DFT results

crystal, symmetry, case, theory, remark, result
ZB gallium arsenide, -, "N-for-As substitution, in the growth limit that most favours this defect", r2SCAN with HSE06 band edges, -, energy of formation for net charge 0 with the electron chemical potential at the VBM 1.68 eV; energy of formation for net charge -1 with the electron chemical potential at the VBM 3.09 eV; energy of formation for net charge -2 with the electron chemical potential at the VBM 4.93 eV
BeCdTe2, I-42d, "Te vacancy, in the growth limit that most favours this defect", r2SCAN+rVV10 with HSE06 band edges, further charges may be stable, energy of formation for net charge +2 with the electron chemical potential at the VBM 0.65 eV; energy of formation for net charge +1 with the electron chemical potential at the VBM 1.58 eV; energy of formation for net charge 0 with the electron chemical potential at the VBM 1.92 eV; energy of formation for net charge -1 with the electron chemical potential at the VBM 4.05 eV; energy of formation for net charge -2 with the electron chemical potential at the VBM 5.97 eV; energy of formation for net charge -3 with the electron chemical potential at the VBM 8.86 eV
C11H10Cu2I2N2S, P-1, "N vacancy, Wyckoff 2i, x = 0.13, y = 0.42, z = 0.38, at equilibrium with the decomposition phases", r2SCAN+rVV10 with HSE06 band edges, further charges may be stable, energy of formation for net charge -1 with the electron chemical potential at the VBM 2.79 eV
yttrium(III) telluride (Y2Te3), R-3m, "La-for-Y substitution, in the growth limit that most favours this defect", r2SCAN+rVV10 with HSE06 band edges, -, energy of formation for net charge 0 with the electron chemical potential at the VBM 0.97 eV
chalcopyrite CuBS2, -, "F-for-S substitution, in the growth limit that most favours this defect", r2SCAN with HSE06 band edges, -, energy of formation for net charge +1 with the electron chemical potential at the VBM 0.70 eV; energy of formation for net charge 0 with the electron chemical potential at the VBM 2.44 eV; energy of formation for net charge -1 with the electron chemical potential at the VBM 4.62 eV
Be2MgTe3, Cc, "Pr-for-Mg substitution, in the growth limit that most favours this defect", r2SCAN+rVV10 with HSE06 band edges, further charges may be stable, energy of formation for net charge +1 with the electron chemical potential at the VBM 0.89 eV; energy of formation for net charge 0 with the electron chemical potential at the VBM 2.83 eV; energy of formation for net charge -1 with the electron chemical potential at the VBM 6.12 eV; energy of formation for net charge -2 with the electron chemical potential at the VBM 8.83 eV
Rb2Ag4S3, C2/m, "Ag vacancy, site 4i at 0.49 0 0.63, in the growth that favours it most", r2SCAN with HSE06 band edges, -, energy of formation for net charge 0 with the electron chemical potential at the VBM 0.46 eV; energy of formation for net charge -1 with the electron chemical potential at the VBM 0.49 eV
AgTlTe, Pnma, "interstitial Ag, in the growth limit that most favours this defect", r2SCAN+rVV10 with HSE06 band edges, -, energy of formation for net charge +1 with the electron chemical potential at the VBM 0.18 eV; energy of formation for net charge 0 with the electron chemical potential at the VBM 1.27 eV